DFT (LDA) run on Sc2SnO (R-3m) finished: density of states within about 0.2 eV of the Fermi level = 0.490 states/eV per atom, mean Fermi velocity = 4.862 10⁵ m/s
PET-MAD-S 1.6 (machine-learned potential) run on K2NaInF6 (Fm-3m) finished: energy of formation = -3.02 eV per atom
DFT (r2SCAN) run on ordered PbHf0.5Zr0.5O3 (R3, rhombohedral) finished: mean electron mass = 0.94 electron masses
DFT-PBEsol run on B2CdO6Pb (R-3, rhombohedral) finished: lowest optical phonon at the zone centre (negative if imaginary) = 112.4 cm⁻¹, mean electronic relative permittivity = 4.642, long-wavelength refractive index (mean over directions) = 2.155, birefringence (extraordinary less ordinary index) = -0.276
DFT-PBEsol run on LiNaS (P4/nmm, tetragonal) finished: calculated smallest direct gap = 3.090 eV
DFT (r2SCAN) run on BaCoP2Rh (I-4m2, tetragonal) finished: density = 6.386 g/cm³, mean distance to the nearest neighbour = 2.493 Å, lattice constant a = 3.839 Å, lattice constant c = 12.74 Å, mean distance from the Ba site to its 16 nearest neighbours = 3.532 Å
DFT (LDA) run on ordered Mg0.5Cd0.25Hg0.25Te (P3m1, trigonal) finished: calculated smallest direct gap = 0.635 eV
r²SCAN+D3(BJ) run on orthorhombic copper metagermanate (Pmma, orthorhombic), -1% (001) biaxial strain (remark: not the ground state) finished: lowest optical phonon at the zone centre (negative if imaginary) = 58.33 cm⁻¹
LAK run on Al6N5P (P31m, trigonal) finished: mean electron mass = 0.33 electron masses
hybrid DFT (HSE06) run on AlCuHf2 (Pmmm, orthorhombic) (remark: doubtful: it includes the strain energy of another functional's geometry) finished: energy of formation = -0.16 eV per atom
BEEF-vdW run on ordered Pb2ZnSe2.5Te0.5 (P-3m1, trigonal) finished: volume = 27.9 Å³ per atom
OFR2 run on zirconium digermanide (ZrGe2) (Fddd, orthorhombic) finished: calculated band gap = 0.00 eV [measured: ZrGe2 (oC12 (ZrSi2), Cmcm): band gap 0 eV (a metal, no gap)]
PBEsol+SOC run on F6RhSb (R-3, rhombohedral) finished: calculated band gap = 1.16 eV
WC run on NbWRu6Si4 (I4/mmm), +0.5% uniaxial strain along [001] finished: density of states within about 0.4 eV of the Fermi level = 0.519 states/eV per atom
DFT-PBEsol run on B2GaInN5Sc (Cm, monoclinic) finished: calculated band gap = 1.47 eV
Stillinger-Weber (force field) run on Cd6ZnS2Se5 (R3m) finished: elastic constant C44 = 29.31 GPa, Poisson's ratio (Hill average) = 0.258, longitudinal speed of sound in a polycrystal = 4.320 km/s, transverse speed of sound in a polycrystal = 2.466 km/s, elastic Debye temperature = 275.1 K
MACE-MPA-0 (machine-learned potential) run on AuCdGaTe3 (Cm, monoclinic) finished: energy of formation = -0.32 eV per atom
DFT (r2SCAN) run on ILaNa2O6 (R-3, rhombohedral) finished: calculated smallest direct gap = 3.659 eV
DFT-PBEsol run on H2SeTeY2 (P-6m2, hexagonal) finished: bulk modulus = 83 GPa
HISS+SOC run on AsCuTe (P-3m1, trigonal) finished: calculated band gap = 0.00 eV
DFT (r2SCAN) run on Co2MnY2 (Immm, orthorhombic) (remark: doubtful) finished: energy of formation = -0.10 eV per atom
DFT-PBEsol run on AuIn3Pd2 (P4/mmm, tetragonal) finished: resistivity at 300 K = 15.0 μΩ cm
DFT-PBEsol run on Hf4MoPd (P4/mmm, tetragonal) finished: energy of formation = -0.24 eV per atom
hybrid DFT (HSE06) run on Co2PtPd (P4/mmm) (remark: doubtful: the cell isn't fully relaxed) finished: bulk modulus = 139 GPa
DFT (LDA) run on Cl4In2RbTl (P2/m, monoclinic) finished: volume = 30.5 Å³ per atom
AM05 run on ordered Sn0.75Si0.25O2 (Immm, orthorhombic) finished: mean electron mass = 0.23 electron masses
DFT-PBEsol run on MgHg3Se4 (P-43m) (remark: without LO-TO splitting) finished: top optical phonon = 268 cm⁻¹
DFT (r2SCAN) run on Ag2Au2In3Sn5 (Fmm2, orthorhombic) finished: density of states within about 0.4 eV of the Fermi level = 0.362 states/eV per atom, highest zone-centre vibration of the computed cell = 147.2 cm⁻¹, energy of mixing from AuAgIn4 and AuAgSn4 in the P4/mmm structure = -8.441 meV/atom
MACE-MPA-0 (machine-learned potential) run on Al2Sc3Zn (P4/mmm, tetragonal), -1.5% (110) biaxial strain finished: volume = 18.8 Å³ per atom
WC run on GeHfLiRh (F-43m, cubic) finished: mean electron mass = 0.54 electron masses
hybrid DFT (HSE06) run on BaPtZn3 (I4mm, tetragonal) finished: density of states within about 0.2 eV of the Fermi level = 0.415 states/eV per atom
DFT (r2SCAN) run on anatase TiO2 (I41/amd), +1.5% shear strain between [001] and [100] (remark: doubtful: the differences between the cells may be largely numerical noise or rounding) finished: lowest optical phonon at the zone centre (negative if imaginary) = 138.2 cm⁻¹